Relaxed structures from a DFT study of Sn on Mo's site at the ⟨100⟩ edge dislocation in Mo (Im-3m)

They can include metastable forms and reference structures, such as a clean host or a free molecule. Learned potentials proposed many of the starting structures, and made any amorphous part.

The defect in the dipole's cell (Mo587Sn), relaxed in PBEsol with the first 386 atoms held:
588
Lattice="33.1361 0 0 0.0801 30.9729 2.2131 0 0 8.8525" pbc="T T T"
Mo 2.434 0.115 2.214
Mo 5.752 0.269 2.214
Mo 12.323 0.321 2.215
Mo 9.05 0.395 2.215
Mo 0.67 2.172 2.214
Mo 3.99 2.324 2.214
Mo 14.122 2.3 2.215
Mo 7.349 2.524 2.214
Mo 10.694 2.629 2.215
Mo 28.83 4.128 2.214
Mo 15.973 4.303 2.215
Mo 32.056 4.253 2.214
Mo 2.166 4.386 2.214
Mo 5.458 4.538 2.214
Mo 12.685 4.525 2.216
Mo 8.857 4.796 2.215
Mo 24.039 6.228 2.215
Mo 20.884 6.273 2.215
Mo 27.196 6.273 2.215
Mo 17.724 6.394 2.215
Mo 30.359 6.372 2.214
Mo 0.39 6.494 2.215
Mo 3.573 6.622 2.215
Mo 11.289 6.626 2.218
Mo 14.548 6.554 2.215
Mo 6.757 6.777 2.215
Mo 19.416 8.543 2.215
Mo 22.511 8.459 2.215
Mo 25.614 8.457 2.215
Mo 28.721 8.528 2.214
Mo 31.82 8.642 2.214
Mo 16.344 8.687 2.215
Mo 1.76 8.773 2.214
Mo 13.34 8.846 2.216
Mo 4.787 8.926 2.214
Mo 7.712 9.121 2.216
Mo 10.466 9.086 2.216
Mo 21.018 10.728 2.215
Mo 24.078 10.677 2.214
Mo 27.144 10.715 2.214
Mo 30.202 10.817 2.214
Mo 17.98 10.856 2.215
Mo 0.104 10.951 2.214
Mo 14.979 11.032 2.215
Mo 3.113 11.105 2.214
Mo 12.019 11.245 2.215
Mo 6.087 11.284 2.215
Mo 9.059 11.44 2.216
Mo 22.566 12.93 2.214
Mo 25.606 12.921 2.214
Mo 19.54 13.039 2.215
Mo 28.644 13.005 2.214
Mo 31.664 13.139 2.214
Mo 16.539 13.212 2.215
Mo 1.531 13.295 2.214
Mo 13.554 13.409 2.215
Mo 4.524 13.46 2.214
Mo 7.526 13.598 2.215
Mo 10.556 13.59 2.215
Mo 24.084 15.144 2.214
Mo 21.055 15.217 2.214
Mo 27.115 15.193 2.214
Mo 30.127 15.33 2.214
Mo 18.055 15.391 2.215
Mo 33.128 15.487 2.214
Mo 2.993 15.645 2.214
Mo 15.066 15.583 2.214
Mo 6.005 15.781 2.215
Mo 9.036 15.83 2.215
Mo 12.066 15.757 2.214
Mo 31.589 17.68 2.214
Mo 1.456 17.835 2.215
Mo 13.58 17.935 2.214
Mo 4.477 17.969 2.215
Mo 10.555 18.044 2.214
Mo 7.514 18.054 2.215
Mo 33.016 20.023 2.215
Mo 2.918 20.157 2.215
Mo 12.102 20.246 2.214
Mo 5.977 20.26 2.215
Mo 9.043 20.297 2.214
Mo 1.3 22.333 2.214
Mo 4.4 22.446 2.214
Mo 7.506 22.517 2.214
Mo 10.61 22.515 2.213
Mo 2.761 24.602 2.214
Mo 5.925 24.702 2.214
Mo 9.081 24.747 2.214
Mo 1.064 26.721 2.214
Mo 4.29 26.847 2.214
Mo 7.504 26.938 2.214
Mo 10.705 26.945 2.214
Mo 2.599 28.945 2.214
Mo 5.874 29.08 2.214
Mo 9.124 29.161 2.214
Mo 0.778 0.038 4.427
Mo 4.091 0.192 4.427
Mo 7.407 0.346 4.428
Mo 10.68 0.395 4.428
Mo 32.161 2.1 4.427
Mo 2.322 2.247 4.427
Mo 5.661 2.414 4.427
Mo 12.339 2.514 4.428
Mo 9 2.595 4.428
Mo 30.44 4.188 4.428
Mo 0.538 4.319 4.428
Mo 14.342 4.405 4.428
Mo 3.791 4.456 4.427
Mo 7.144 4.661 4.428
Mo 10.455 4.899 4.429
Mo 22.459 6.238 4.428
Mo 25.615 6.241 4.428
Mo 19.301 6.326 4.428
Mo 28.774 6.317 4.427
Mo 31.938 6.432 4.428
Mo 16.128 6.475 4.428
Mo 1.97 6.557 4.427
Mo 12.932 6.615 4.43
Mo 5.148 6.69 4.428
Mo 8.415 6.878 4.427
Mo 24.06 8.447 4.428
Mo 20.96 8.493 4.428
Mo 27.167 8.486 4.428
Mo 17.872 8.609 4.428
Mo 30.271 8.582 4.427
Mo 0.225 8.705 4.427
Mo 3.281 8.844 4.428
Mo 14.824 8.769 4.429
Mo 11.86 8.926 4.429
Mo 6.259 9.002 4.428
Mo 9.098 9.301 4.43
Mo 22.546 10.692 4.428
Mo 25.611 10.685 4.427
Mo 19.496 10.786 4.428
Mo 28.675 10.76 4.427
Mo 16.474 10.94 4.428
Mo 31.725 10.88 4.427
Mo 1.613 11.026 4.427
Mo 13.495 11.123 4.428
Mo 4.602 11.191 4.428
Mo 7.555 11.398 4.428
Mo 10.557 11.389 4.429
Mo 24.086 12.912 4.427
Mo 21.05 12.973 4.428
Mo 27.127 12.953 4.427
Mo 18.036 13.118 4.428
Mo 30.156 13.068 4.427
Mo 0.031 13.216 4.427
Mo 15.046 13.31 4.428
Mo 3.028 13.378 4.427
Mo 6.022 13.54 4.428
Mo 12.062 13.508 4.428
Mo 9.043 13.622 4.428
Mo 22.567 15.163 4.427
Mo 25.603 15.153 4.427
Mo 19.554 15.298 4.428
Mo 28.623 15.259 4.427
Mo 31.628 15.407 4.428
Mo 16.56 15.487 4.427
Mo 1.492 15.567 4.427
Mo 4.498 15.715 4.428
Mo 13.567 15.676 4.427
Mo 7.518 15.821 4.428
Mo 10.553 15.811 4.428
Mo 30.093 17.596 4.428
Mo 33.089 17.759 4.428
Mo 2.965 17.906 4.428
Mo 15.084 17.856 4.427
Mo 5.994 18.022 4.428
Mo 12.071 18.002 4.427
Mo 9.035 18.062 4.428
Mo 31.508 19.949 4.428
Mo 1.396 20.094 4.428
Mo 4.446 20.214 4.428
Mo 7.51 20.289 4.427
Mo 10.575 20.283 4.427
Mo 32.895 22.269 4.428
Mo 2.85 22.392 4.428
Mo 5.954 22.488 4.427
Mo 9.06 22.527 4.427
Mo 12.161 22.481 4.427
Mo 1.182 24.542 4.427
Mo 4.346 24.657 4.427
Mo 7.506 24.734 4.427
Mo 10.661 24.736 4.427
Mo 2.68 26.786 4.427
Mo 5.898 26.898 4.427
Mo 9.107 26.956 4.427
Mo 0.96 28.874 4.427
Mo 4.24 29.016 4.427
Mo 7.503 29.132 4.427
Mo 10.745 29.151 4.428
Mo 32.342 30.936 4.427
Mo 2.434 0.115 6.641
Mo 5.753 0.269 6.64
Mo 12.323 0.321 6.641
Mo 9.05 0.395 6.641
Mo 0.67 2.172 6.641
Mo 3.99 2.324 6.64
Mo 14.122 2.3 6.641
Mo 7.349 2.524 6.641
Mo 10.694 2.629 6.641
Mo 28.83 4.128 6.641
Mo 15.973 4.303 6.641
Mo 32.056 4.253 6.641
Mo 2.166 4.386 6.641
Mo 5.458 4.538 6.64
Mo 12.685 4.525 6.642
Mo 8.857 4.797 6.641
Mo 24.039 6.228 6.641
Mo 20.884 6.273 6.641
Mo 27.196 6.273 6.641
Mo 17.724 6.394 6.641
Mo 30.359 6.372 6.64
Mo 0.39 6.494 6.641
Mo 3.573 6.622 6.641
Mo 11.289 6.626 6.643
Mo 14.548 6.554 6.642
Mo 6.757 6.777 6.641
Mo 19.416 8.543 6.641
Mo 22.511 8.459 6.641
Mo 25.614 8.457 6.641
Mo 28.721 8.528 6.641
Mo 31.82 8.642 6.64
Mo 16.344 8.687 6.642
Mo 1.76 8.773 6.64
Mo 13.34 8.846 6.643
Mo 4.787 8.926 6.641
Mo 7.712 9.121 6.642
Mo 10.466 9.086 6.643
Mo 21.018 10.728 6.641
Mo 24.078 10.677 6.641
Mo 27.144 10.715 6.64
Mo 30.202 10.817 6.64
Mo 17.98 10.856 6.641
Mo 0.104 10.951 6.64
Mo 14.979 11.032 6.641
Mo 3.113 11.105 6.64
Mo 12.019 11.245 6.641
Mo 6.087 11.284 6.641
Mo 9.059 11.44 6.642
Mo 22.566 12.93 6.641
Mo 25.606 12.921 6.64
Mo 19.54 13.039 6.641
Mo 28.644 13.005 6.64
Mo 31.664 13.139 6.64
Mo 16.539 13.212 6.641
Mo 1.531 13.295 6.64
Mo 13.554 13.409 6.641
Mo 4.524 13.46 6.64
Mo 7.526 13.598 6.641
Mo 10.556 13.59 6.641
Mo 24.084 15.144 6.64
Mo 21.055 15.217 6.64
Mo 27.115 15.193 6.64
Mo 30.127 15.33 6.64
Mo 18.055 15.391 6.641
Mo 33.128 15.487 6.64
Mo 2.993 15.645 6.641
Mo 15.066 15.583 6.64
Mo 6.005 15.781 6.641
Mo 9.036 15.83 6.641
Mo 12.066 15.757 6.641
Mo 31.589 17.68 6.641
Mo 1.456 17.835 6.641
Mo 13.58 17.935 6.64
Mo 4.477 17.969 6.641
Mo 10.555 18.044 6.64
Mo 7.514 18.054 6.641
Mo 33.016 20.023 6.641
Mo 2.918 20.157 6.641
Mo 12.102 20.246 6.64
Mo 5.977 20.26 6.641
Mo 9.043 20.297 6.64
Mo 1.3 22.333 6.641
Mo 4.4 22.446 6.641
Mo 7.506 22.517 6.64
Mo 10.61 22.515 6.64
Mo 2.761 24.602 6.641
Mo 5.925 24.702 6.64
Mo 9.081 24.747 6.64
Mo 1.064 26.721 6.64
Mo 4.29 26.847 6.64
Mo 7.504 26.938 6.64
Mo 10.705 26.945 6.64
Mo 2.599 28.945 6.64
Mo 5.874 29.08 6.64
Mo 9.124 29.161 6.64
Mo 0.778 0.038 8.854
Mo 4.091 0.192 8.854
Mo 7.407 0.346 8.854
Mo 10.68 0.395 8.855
Mo 32.161 2.1 8.854
Mo 2.322 2.247 8.854
Mo 5.661 2.414 8.854
Mo 12.339 2.514 8.855
Mo 9 2.595 8.855
Mo 30.44 4.188 8.854
Mo 0.538 4.319 8.854
Mo 14.341 4.405 8.855
Mo 3.791 4.456 8.854
Mo 7.144 4.661 8.855
Mo 10.456 4.897 8.856
Mo 22.459 6.238 8.855
Mo 25.615 6.241 8.855
Mo 19.301 6.326 8.855
Mo 28.774 6.317 8.854
Mo 31.938 6.432 8.855
Mo 16.128 6.475 8.855
Mo 1.97 6.557 8.854
Mo 12.932 6.615 8.857
Mo 5.148 6.69 8.855
Mo 8.415 6.878 8.854
Mo 24.06 8.447 8.855
Mo 20.96 8.493 8.855
Mo 27.167 8.486 8.854
Mo 17.872 8.609 8.855
Mo 30.271 8.582 8.854
Mo 0.225 8.705 8.854
Mo 3.281 8.844 8.854
Mo 14.824 8.769 8.856
Mo 11.86 8.926 8.856
Mo 6.259 9.002 8.855
Mo 9.098 9.301 8.856
Mo 22.546 10.692 8.854
Mo 25.611 10.685 8.854
Mo 19.496 10.786 8.855
Mo 28.675 10.76 8.854
Mo 16.474 10.94 8.855
Mo 31.725 10.88 8.854
Mo 1.613 11.026 8.854
Mo 13.495 11.123 8.855
Mo 4.602 11.192 8.854
Mo 7.555 11.398 8.854
Mo 10.557 11.389 8.855
Mo 24.086 12.912 8.854
Mo 21.05 12.973 8.854
Mo 27.127 12.953 8.854
Mo 18.036 13.118 8.855
Mo 30.156 13.068 8.854
Mo 0.031 13.216 8.854
Mo 15.046 13.31 8.855
Mo 3.028 13.378 8.854
Mo 6.022 13.54 8.855
Mo 12.062 13.508 8.855
Mo 9.043 13.622 8.855
Mo 22.567 15.163 8.854
Mo 25.603 15.153 8.854
Mo 19.554 15.298 8.854
Mo 28.623 15.259 8.854
Mo 31.628 15.407 8.854
Mo 16.56 15.487 8.854
Mo 1.492 15.567 8.854
Mo 4.498 15.715 8.855
Mo 13.567 15.676 8.854
Mo 7.518 15.821 8.855
Mo 10.553 15.811 8.854
Mo 30.093 17.596 8.855
Mo 33.089 17.759 8.855
Mo 2.965 17.906 8.854
Mo 15.084 17.856 8.854
Mo 5.994 18.022 8.855
Mo 12.071 18.002 8.854
Mo 9.035 18.062 8.854
Mo 31.508 19.949 8.854
Mo 1.396 20.094 8.855
Mo 4.446 20.214 8.854
Mo 7.51 20.289 8.854
Mo 10.575 20.283 8.854
Mo 32.895 22.269 8.854
Mo 2.85 22.392 8.854
Mo 5.954 22.488 8.854
Mo 9.06 22.527 8.854
Mo 12.161 22.481 8.854
Mo 1.182 24.542 8.854
Mo 4.346 24.657 8.854
Mo 7.506 24.734 8.854
Mo 10.661 24.736 8.853
Mo 2.68 26.786 8.854
Mo 5.898 26.898 8.854
Mo 9.107 26.956 8.854
Mo 0.96 28.874 8.854
Mo 4.24 29.016 8.854
Mo 7.503 29.132 8.854
Mo 10.745 29.151 8.854
Mo 32.342 30.936 8.854
Mo 15.671 0.067 2.215
Mo 23.994 1.804 2.214
Mo 20.759 1.866 2.214
Mo 27.244 1.895 2.215
Mo 30.522 2.031 2.214
Mo 17.474 2.064 2.214
Mo 22.416 4.025 2.215
Mo 25.615 4.034 2.215
Mo 19.209 4.131 2.215
Mo 22.565 17.387 2.213
Mo 25.592 17.38 2.214
Mo 28.595 17.513 2.215
Mo 19.567 17.565 2.212
Mo 16.581 17.761 2.215
Mo 24.06 19.545 2.212
Mo 21.098 19.73 2.211
Mo 27.032 19.692 2.213
Mo 18.137 19.94 2.213
Mo 30.007 19.866 2.215
Mo 15.137 20.115 2.214
Mo 22.644 21.888 2.214
Mo 25.409 21.857 2.221
Mo 28.342 22.041 2.217
Mo 19.768 22.127 2.215
Mo 31.365 22.198 2.215
Mo 16.764 22.281 2.213
Mo 13.699 22.429 2.214
Mo 26.406 24.187 2.211
Mo 29.569 24.346 2.216
Mo 18.533 24.42 2.215
Mo 32.737 24.478 2.214
Mo 15.379 24.578 2.215
Mo 12.229 24.701 2.214
Mo 24.38 26.168 2.23
Mo 27.714 26.432 2.215
Mo 20.375 26.462 2.242
Mo 30.972 26.588 2.215
Mo 17.113 26.672 2.213
Mo 13.901 26.842 2.214
Mo 22.445 28.312 2.2
Mo 25.816 28.452 2.219
Mo 18.958 28.679 2.221
Mo 29.151 28.656 2.216
Mo 32.457 28.804 2.215
Mo 15.635 28.915 2.214
Mo 12.361 29.103 2.215
Mo 20.798 30.641 2.224
Mo 24.072 30.562 2.216
Mo 27.375 30.709 2.217
Mo 17.436 30.916 2.215
Mo 30.691 30.863 2.215
Mo 21.789 24.318 2.301
Mo 13.979 0.2 4.428
Mo 22.376 1.813 4.426
Mo 25.615 1.839 4.43
Mo 19.119 1.956 4.427
Mo 28.88 1.962 4.427
Mo 15.803 2.176 4.428
Mo 24.012 4.014 4.428
Mo 20.812 4.065 4.429
Mo 27.22 4.078 4.426
Mo 17.585 4.215 4.426
Mo 24.077 17.356 4.427
Mo 27.096 17.436 4.427
Mo 21.059 17.467 4.427
Mo 18.076 17.662 4.427
Mo 22.561 19.592 4.427
Mo 25.561 19.584 4.427
Mo 19.623 19.847 4.427
Mo 28.518 19.779 4.428
Mo 16.644 20.03 4.427
Mo 13.622 20.186 4.427
Mo 24.013 21.697 4.426
Mo 26.867 21.967 4.427
Mo 21.246 22.052 4.426
Mo 29.845 22.125 4.428
Mo 18.283 22.2 4.426
Mo 15.24 22.36 4.427
Mo 24.74 24.093 4.429
Mo 27.994 24.278 4.427
Mo 20.166 24.359 4.425
Mo 31.16 24.415 4.428
Mo 16.971 24.496 4.427
Mo 13.809 24.647 4.427
Mo 22.736 26.027 4.426
Mo 26.03 26.313 4.428
Mo 29.343 26.517 4.428
Mo 18.742 26.575 4.426
Mo 32.589 26.654 4.427
Mo 15.521 26.761 4.427
Mo 12.303 26.906 4.428
Mo 20.813 28.437 4.426
Mo 24.131 28.369 4.427
Mo 27.479 28.561 4.428
Mo 30.809 28.73 4.428
Mo 17.295 28.806 4.427
Mo 13.996 29.017 4.428
Mo 22.445 30.549 4.427
Mo 25.719 30.627 4.427
Mo 19.142 30.772 4.427
Mo 29.034 30.786 4.428
Mo 21.79 24.319 6.548
Mo 15.672 0.07 6.641
Mo 23.995 1.802 6.641
Mo 20.758 1.86 6.64
Mo 27.249 1.901 6.641
Mo 30.525 2.031 6.641
Mo 17.47 2.067 6.641
Mo 22.416 4.024 6.641
Mo 25.615 4.036 6.641
Mo 19.208 4.131 6.641
Mo 22.565 17.387 6.64
Mo 25.592 17.38 6.641
Mo 28.595 17.513 6.641
Mo 19.567 17.565 6.641
Mo 16.581 17.76 6.639
Mo 24.06 19.545 6.641
Mo 21.098 19.73 6.642
Mo 27.032 19.692 6.641
Mo 18.137 19.94 6.641
Mo 30.007 19.866 6.641
Mo 15.138 20.115 6.64
Mo 22.644 21.889 6.638
Mo 25.41 21.856 6.632
Mo 28.342 22.041 6.639
Mo 19.767 22.127 6.636
Mo 31.365 22.198 6.641
Mo 16.764 22.281 6.639
Mo 13.699 22.428 6.64
Mo 26.407 24.187 6.644
Mo 29.569 24.346 6.64
Mo 18.533 24.42 6.638
Mo 32.737 24.478 6.64
Mo 15.379 24.578 6.638
Mo 12.229 24.701 6.641
Mo 24.384 26.172 6.627
Mo 27.714 26.432 6.642
Mo 20.376 26.462 6.608
Mo 30.972 26.588 6.64
Mo 17.113 26.672 6.641
Mo 13.901 26.842 6.64
Mo 25.817 28.453 6.636
Mo 18.957 28.679 6.633
Mo 29.151 28.656 6.64
Mo 32.456 28.804 6.64
Mo 15.634 28.915 6.641
Mo 12.361 29.103 6.641
Mo 20.797 30.641 6.63
Mo 24.072 30.562 6.639
Mo 27.375 30.709 6.639
Mo 17.436 30.916 6.639
Mo 30.691 30.863 6.641
Mo 22.447 28.312 6.656
Mo 13.979 0.2 8.854
Mo 22.376 1.813 8.855
Mo 25.615 1.839 8.851
Mo 19.119 1.956 8.853
Mo 28.881 1.961 8.855
Mo 15.802 2.176 8.855
Mo 24.012 4.014 8.853
Mo 20.812 4.065 8.853
Mo 27.22 4.078 8.856
Mo 17.585 4.215 8.855
Mo 24.077 17.357 8.853
Mo 27.096 17.435 8.853
Mo 21.059 17.467 8.853
Mo 18.074 17.663 8.853
Mo 22.568 19.595 8.853
Mo 25.561 19.586 8.854
Mo 28.519 19.777 8.854
Mo 19.625 19.854 8.853
Mo 16.644 20.028 8.853
Mo 13.621 20.186 8.853
Mo 24.022 21.71 8.852
Mo 21.251 22.048 8.852
Mo 26.866 21.972 8.853
Mo 29.844 22.124 8.854
Mo 18.283 22.203 8.852
Mo 15.24 22.361 8.853
Mo 24.814 24.113 8.852
Mo 20.112 24.334 8.852
Mo 28.02 24.266 8.854
Mo 31.166 24.414 8.854
Mo 16.964 24.492 8.853
Mo 13.809 24.647 8.853
Sn 22.472 26.051 8.853
Mo 26.089 26.325 8.854
Mo 29.349 26.517 8.854
Mo 18.732 26.576 8.852
Mo 32.59 26.655 8.854
Mo 15.524 26.758 8.853
Mo 12.304 26.906 8.854
Mo 24.2 28.396 8.854
Mo 20.698 28.498 8.852
Mo 27.505 28.572 8.855
Mo 30.81 28.732 8.854
Mo 17.29 28.808 8.853
Mo 13.996 29.016 8.854
Mo 22.437 30.568 8.854
Mo 25.731 30.628 8.854
Mo 19.126 30.78 8.853
Mo 29.035 30.792 8.854
